First-principles data

| Formula | System | Method | Remark | Band center of the majority-spin Nb d impurity band in the conduction band relative to E$_{VBM}$ [eV] | low-energy edge of the majority-spin niobium d level in the conduction band, referenced to the valence band top [eV] | top of the spin-majority Nb d-derived band in the CB, measured from the VBM [eV] | Occupation of the majority-spin Nb d level in the conduction band [%] | Nb site-projected fraction of the majority-channel Nb d-like CB states [%] |
|---|---|---|---|---|---|---|---|---|
| α-Ga$_2$O$_3$ in space group R-3c with Nb on 1.56% of its Ga sites, N(Nb) = 6.5×10²⁰ cm⁻³ | non-SOC calculation, ordered array of neutral impurities, host at its undoped r2SCAN lattice constants | TASK on r2SCAN geometries | not checked against measurements | 5.39 | 5.39 | 5.40 | 0.0 | 81 |